Computed values

crystal & symmetry & case & method & remark & result & observed \\
\hline
monoclinic MoWGe2Si2 & Cm & neutral silicon vacancy (next to 5 Ge, 3 Mo and 2 W), relative to the pure elements, supercell of 36 atoms & GGA-PBE & - & E_form 1.85 eV & - \\
orthorhombic Nb2TiCN2(010) slab & Imm2 & 4.3 Å thick film & optB88-vdW & doubtful: it includes the strain energy of another functional's geometry & surface energy 1.66 J/m² & - \\
In3Al2PAs4 & Cm & Ga substituting for Al (site 2 of 2), 1 in 6 & LDA & doubtful: it includes the strain energy of another functional's geometry & ΔE_sub 0.37 eV & - \\
monoclinic MoW2Si6(100) slab & C2/m & 3.9 Å thick film & r²SCAN+SOC & doubtful: it includes the strain energy of another functional's geometry & surface energy 2.35 J/m² & - \\
2H-SiC & P63mc & P substituting for Si, 1 in 18 & GGA-PBE & - & computed max. energy gap near E_F 2.380 eV; computed HOMO-LUMO gap 0.000 eV & undoped SiC (2H, P63mc): band gap 3.2 eV \\
monoclinic Al4GaIn2PAs6 & Cm & - & GGA-PBE & - & Ga–neighbour distance averaged over the 4 closest atoms 2.476 Å; In–neighbour distance averaged over the 4 closest atoms 2.633 Å & - \\
trigonal ordered SnS0.5Se1.5 & P3m1 & nitrogen-on-sulfur substitution, site fraction 1/4 & PBE+D3(BJ) & doubtful & net spin magnetisation per cell 0.222 μB; maximum local spin moment 0.084 μB & - \\
B1 aluminum nitride(110) slab & - & 10.0 Å thick film & GGA-PBEsol & - & E_vac − E_CBM 3.47 eV & AlN (P63mc): electron affinity 1.9 eV \\
orthorhombic MoRb4Se2S2 & Cmm2 & - & HSE06@PBE & - & maximum local spin moment 1.375 μB & - \\
triclinic Si3GeN4O2 & P1 & - & MACE-MPA-0 (machine-learned potential) & - & Hill shear modulus 79.86 GPa; Hill Young's modulus E_H 193.4 GPa; enthalpy of mixing ΔH_mix from the Cmc21 end members Si2N2O and Ge2N2O 2.099 meV atom⁻¹; Hill-averaged Poisson ratio 0.211; v_L (polycrystal) 8.242 km/s; transverse sound velocity v_t of the polycrystalline aggregate 4.989 km/s & - \\
orthorhombic ordered Hf0.5Ti0.5Si2(110) slab & F222 & 4.3 Å thick film & GGA-PBE & - & E_vac − E_F 3.61 eV & - \\
rhombohedral Ta2LiNaO6 & R3 & - & SevenNet-0 (machine-learned potential) & - & bulk modulus K 70 GPa & - \\
orthorhombic PdCdO2 & Pmna & - & GGA-PBEsol & - & CBM effective mass 0.50 m₀ & - \\
nickel(111) slab & - & 6.0 Å thick film & GGA-PBEsol & - & E_vac − E_F 5.19 eV & work function 5.22 eV (fcc, single crystal, (111) face, thermionic emission) \\
orthorhombic Ni2RuSi6(110) slab & Immm & 9.5 Å thick film & RPBE & - & E_vac − E_F 4.87 eV & - \\
orthorhombic Al2CuRu(110) slab & Cmme & 8.7 Å thick film & GGA-PBEsol & - & near-Fermi-level density of states (DOS, window half-width ≈ 0.2 eV) 0.523 states/eV per atom & - \\
monoclinic SnPb3O4 & Pm & - & LAK & doubtful: it includes the strain energy of another functional's geometry & ΔH_f -1.44 eV atom⁻¹ & - \\
SbGaSe2Te & R3m & Bi substituting for Sb, 1 in 7 & PBE+D3(BJ) & - & unit-cell edge length a 3.934 Å; lattice parameter c 28.13 Å; mean distance between the dopant and its 6 nearest neighbours 3.001 Å; change in average atomic volume 0.535 % & - \\
W & - & (111) film, about 7 Å thick, with Fe for the outermost W & optB86b-vdW & - & near-Fermi-level density of states (DOS, window half-width ≈ 0.2 eV) 1.002 states/eV per atom; spin polarization near the Fermi level -14.96 %; maximum local spin moment 2.269 μB & - \\
scheelite-type bismuth arsenate(001) slab & - & 11.6 Å thick film & BLYP & - & E_vac − E_CBM 4.49 eV & - \\
rhombohedral Zn2Hg2Se2TeS & R3m & - & Stillinger-Weber (force field) & doubtful: the cell and its end members may not have kept one structure & enthalpy of mixing ΔH_mix from the R3m end members HgZnSeTe and HgZnSeS 17.05 meV atom⁻¹ & - \\
orthorhombic ordered Ge0.5Sn0.5O2(010) slab & Cmmm & 13.3 Å thick film & HSE06@PBE & - & computed minimum vertical band gap 2.714 eV & - \\
rhombohedral InSbSTe2 & R3m & - & PBE+D3(BJ) & - & ΔH_f -0.21 eV atom⁻¹ & - \\
CdBe4S3Se2 & R3m & neutral Be-on-S antisite (site 1 of 3), 40-atom cell & GGA-PBEsol & - & maximum local spin moment 0.342 μB & - \\